Computed values

We ran DFT-r2SCAN on PdV₂N (P6₃/mmc) and found that its bulk elastic modulus is 233 GPa.
We ran DFT-r2SCAN on Rh₃Sr₂Sb (R-3m) and found that its bulk elastic modulus is 104 GPa.
When MnTi2S6 (P-3m1) is calculated with r2SCAN+U, the bulk elastic modulus is 28 GPa.
When TiGeO₄ (P-42₁m) is calculated with DFT-r2SCAN, the bulk elastic modulus is 243 GPa.
When Ni3Fe2(HPO3)4(SeO3)2·2H2O (P-1) is calculated with r2SCAN+U, the bulk elastic modulus is 50 GPa.
When CoTcTi₂ (Fm-3m) is calculated with DFT-r2SCAN, the bulk elastic modulus is 189 GPa.
When NdBrF₂ (P2₁/m) is calculated with r2SCAN+rVV10, the bulk elastic modulus is 57 GPa.
When Ta₂ZrB₄ (Immm) is calculated with DFT-r2SCAN, the bulk elastic modulus is 278 GPa.
We ran r2SCAN+rVV10 on Sc2Ti2O7 (Fd-3m) and found that its bulk elastic modulus is 215 GPa.
When ZnMg₈N₆ (P6₃/mcm) is calculated with DFT-r2SCAN, the bulk elastic modulus is 121 GPa.
We ran DFT-r2SCAN on Ba₂GeAs₂ (P2₁/c) and found that its bulk elastic modulus is 36 GPa.
When InYS₃ (P2₁2₁2₁) is calculated with DFT-r2SCAN, the bulk elastic modulus is 77 GPa.
When Be₂BaN₂ (I4/mcm) is calculated with DFT-r2SCAN, the bulk elastic modulus is 105 GPa.
Experiment gives V2Zn3O8 (Cmce) a bulk modulus of 120 GPa (kagome staircase, orthorhombic, XRD under pressure). We ran DFT-r2SCAN on α-V₂Zn₃O₈ and found that its bulk elastic modulus is 131 GPa.
We ran DFT-r2SCAN on CuNb₃ (P4/nmm) and found that its bulk elastic modulus is 173 GPa.
When Nb₂MnBa₃O₉ (P-3m1) is calculated with DFT-r2SCAN, the bulk elastic modulus is 143 GPa.
We ran DFT-r2SCAN on CdAg₂SiTe₂Se₂ (P1) and found that its bulk elastic modulus is 45 GPa.
When HoFe2B2 (I4/mmm) is calculated with DFT-r2SCAN, the bulk elastic modulus is 148 GPa.
We ran r2SCAN+rVV10 on Nb₃Sc₁₁O₂₄ (P1) and found that its bulk elastic modulus is 185 GPa.
We ran r2SCAN+rVV10 on InAuTe₂ (C2/c) and found that its bulk elastic modulus is 23 GPa.
We ran r2SCAN+rVV10 on CrB-type AlZr (Cmcm) and found that its bulk elastic modulus is 116 GPa.
When Sc₅AsSe₅ (C2/m) is calculated with DFT-r2SCAN, the bulk elastic modulus is 75 GPa.
We ran DFT-r2SCAN on Y₈P₃S₄ (C2/m) and found that its bulk elastic modulus is 88 GPa.
Experimentally, CoO (Fm-3m) has a bulk modulus of 190.5 GPa (298 K). We ran r2SCAN+U on zinc-blende CoO (F-43m) and found that its bulk elastic modulus is 144 GPa.